First-principles data

Within r2SCAN meta-GGA, Sc4Sb2AsTe [Cmmm, orthorhombic] is found to have an E_form of -1.3 eV atom⁻¹.
ScAl2N3 [Cmc21, orthorhombic] was studied in PET-OMAD-S+D3(BJ) (machine-learned potential), where its E_form equals -1.6 eV atom⁻¹.
Rb2LaBiTe2S2 [P2/m, monoclinic] was studied in PET-OMAD-S (machine-learned potential), where its E_form equals -1.1 eV atom⁻¹.
Within PET-OMat-S (machine-learned potential), ZrRhAs [F-43m] is found to have an E_form of -1.0 eV atom⁻¹.
K2MgGeTe4 [I-42m, tetragonal] was studied in DFT (PBEsol), where its E_form equals -0.7 eV atom⁻¹.
La3ScS6 [P3m1] was studied in vdW-DF3-opt2, where its E_form equals -2.2 eV atom⁻¹.
Within r2SCAN meta-GGA, MgGd3O [R-3m, rhombohedral] is found to have an E_form of -1.2 eV atom⁻¹.
Within RPA@r2SCAN, TaPt [R-3m] is found to have an E_form of -0.4 eV atom⁻¹.
Cs2HgSnS4 [C2, monoclinic] was studied in r2SCAN meta-GGA, where its E_form equals -0.9 eV atom⁻¹.
V4Si3Ge [R3, rhombohedral] was studied in MS-PBEl, where its E_form equals -0.4 eV atom⁻¹.
BaPdN [P42/mmc] was studied in DFT (PBEsol), where its E_form equals -0.5 eV atom⁻¹.
Within optB88-vdW, CuAlSeS [Pm, monoclinic] is found to have an E_form of -0.7 eV atom⁻¹.
Ba2Sr2Ag [P4/mmm, tetragonal] was studied in rSCAN (remark: doubtful: it includes the strain energy of another functional's geometry), where its E_form equals -0.1 eV atom⁻¹.
Within DFT (PBEsol), PbSi3Ge8 [P1, triclinic] is found to have an E_form of 0.1 eV atom⁻¹.
Within r2SCAN+D3(BJ), cesium niobate [R3m, rhombohedral] is found to have an E_form of -2.6 eV atom⁻¹.
BiSbO3 [Pna21, orthorhombic] was studied in r2SCAN+D4 (remark: doubtful: it includes the strain energy of another functional's geometry), where its E_form equals -1.4 eV atom⁻¹.
Within MS-B86bl, WPd6Zn [P4/mmm, tetragonal] is found to have an E_form of -0.3 eV atom⁻¹.
MgCdZnTe3 [P63mc] was studied in DFT-LDA, where its E_form equals -0.5 eV atom⁻¹.
Within HSE06 hybrid DFT, TaAl [I41/amd, tetragonal] (remark: doubtful: it includes the strain energy of another functional's geometry) is found to have an E_form of -0.3 eV atom⁻¹. As measured, TaAl (phase not stated) has a formation enthalpy of -19.2 kcal/mol (298 K).
Within AM05, In2AlGaTe4 [C2, monoclinic] is found to have an E_form of -0.3 eV atom⁻¹.
Cd2Be3S3Se2 [Imm2] was studied in DFT (PBEsol), where its E_form equals -0.8 eV atom⁻¹.
IrPtCuGa [F-43m, cubic] was studied in r2SCAN+rVV10+SOC, where its E_form equals -0.3 eV atom⁻¹.
Ba4ZnAu [P4/mmm, tetragonal] was studied in r2SCAN meta-GGA, where its E_form equals -0.3 eV atom⁻¹.
Within MACE-MPA-0 (machine-learned potential), SrCa3S4 [Cmmm, orthorhombic] is found to have an E_form of -2.1 eV atom⁻¹.
Within HSE06 hybrid DFT, Ti2NbGa [Fm-3m, cubic] (remark: doubtful: it includes the strain energy of another functional's geometry) is found to have an E_form of -0.3 eV atom⁻¹.
Within DFT-LDA, ZrAgZn2 [Fm-3m, cubic] is found to have an E_form of -0.2 eV atom⁻¹.
InAlGa2As4 [Amm2, orthorhombic] was studied in r2SCAN meta-GGA, where its E_form equals -0.5 eV atom⁻¹.
ScAgS2 [C2, monoclinic] was studied in DFT-LDA (remark: doubtful: it includes the strain energy of another functional's geometry), where its E_form equals -1.3 eV atom⁻¹.
Zn2Cd3S3Se2 [R3m, rhombohedral] was studied in MACE-MPA-0 (machine-learned potential), where its E_form equals -0.6 eV atom⁻¹.
Within optB88-vdW, Ga2AlAs3 [Cmc21] (remark: doubtful: it includes the strain energy of another functional's geometry) is found to have an E_form of -0.4 eV atom⁻¹.
Within r2SCAN meta-GGA, BaMg3 [P63/mmc] is found to have an E_form of 0.0 eV atom⁻¹.
CrFePt2Pd2Cu2 [C222, orthorhombic] was studied in r2SCAN meta-GGA (remark: not the ground state), where its E_form equals -0.2 eV atom⁻¹.